DFT results

RPBE predicts that Ta at the Σ9 symmetric tilt GB in bcc Mo with boundary plane (114) and tilt axis [1-10] (segregant areal density 1.19 nm^-2) (remark: the same calculation in r2SCAN missed its lab check) has a minimum segregation energy over all sites, relative to the most stable bulk Mo site (negative if bound) of -0.39 eV.